Computed values

When Mg6Cu16Si7-type Hf6Ni16Ge7 is calculated with r2SCAN, the magnetic moment is 0.00 μB/atom.